First-principles data

Q: What does r2SCAN meta-GGA give for H/Cu(100) (fcc) with one H adatom per cell (surface area per cell: 102 Å²)?
A: The average Cu–H bond length between deposited atoms and the substrate is 1.86 Å.